Crystal & Symmetry & System & Method & Remark & Result \\
\hline
beta-WB & Cmcm & -0.8% uniaxial strain along [010] & DFT (PBEsol) & - & density of states within about 0.2 eV of the Fermi level 0.393 states/eV per atom; mean Fermi velocity 6.614 10⁵ m/s; energy relative to the unstrained cell 0.732 meV/atom; uniaxial stress, positive in tension -3.093 GPa \\
Ni₁₂AlSi₃ & P4/mmm & ε_[001] = +3%, uniaxial & PET-OMat-S (machine-learned potential) & - & energy relative to the unstrained cell 5.836 meV/atom; uniaxial stress, positive in tension 5.882 GPa \\
In₃Ag₂Co₂Sb₃ & P3m1 & - & HSEsol & - & volume 20 Å³/atom \\
AgSbF4 & P4/mmm & - & PET-MAD-S 1.6+D3(BJ) (machine-learned potential) & - & elastic constant C44 21.11 GPa; Poisson's ratio (Hill average) 0.333; longitudinal speed of sound in a polycrystal 4.741 km/s; transverse speed of sound in a polycrystal 2.372 km/s; elastic Debye temperature 325.4 K \\
AlB2-type NbB2 & P6/mmm & - & DFT (PBEsol) & - & density of states within about 0.2 eV of the Fermi level 0.340 states/eV per atom; mean Fermi velocity 8.262 10⁵ m/s \\
NbWCu₂Rh₂ & Imm2 & - & r2SCAN+rVV10 & - & density of states within about 0.2 eV of the Fermi level 0.958 states/eV per atom \\
Lu₃Si₅N₉O & Pbcm & - & r2SCAN meta-GGA & without LO-TO splitting & highest zone-center phonon frequency 1197 cm-1 \\
Nb₂Mo₂AgCu₃ & P4mm & - & r2SCAN meta-GGA & - & volume 15 Å³/atom \\
Pt₂AgNiSi₄ & Pm & - & LAK & doubtful: it includes the strain energy of another functional's geometry & formation energy -0.2 eV/atom \\
Pb₂CdH₆ & I4/mmm & - & WC & - & formation energy 0.3 eV/atom \\
Ge5S2SeTe2 & C2/m & - & HSE06 hybrid DFT & - & computed smallest direct gap 0.475 eV \\
CaRuPb₂O₆ & R3̄ & ε_[11̄00] = +3%, uniaxial & HSE06 hybrid DFT & - & density of states within about 0.2 eV of the Fermi level 0.176 states/eV per atom; spin polarisation near the Fermi level 99.78 %; largest spin moment on one atom 1.532 μB \\